Crystal; Functional; Remark; Migration energy of the Co–vacancy pair on Nb sites along [001] [eV]; Migration energy of the Co–vacancy pair on Nb sites along [1-30] [eV]
intergranular diffusion of cobalt along the Σ5(310)[001] symmetrical tilt boundary of bcc niobium; RPBE; the same calculation in r2SCAN missed its lab check; 1.48; 1.48